Simulation summary

W replacing Ga near the interface of an amorphous Al2O3 layer on amorphous InGa3Zn2O8, within non-crystalline InGa3Zn2O8, 0.6 Å from interface no. 1
functional: TASK
remark: one site in one model; the glass itself may hold the carrier; includes a wider rearrangement of the stack; the same calculation in HSE06 missed its lab check
thermodynamic transition level ε(+3/+1) relative to the valence band maximum of amorphous InGa3Zn2O8: 2.63 eV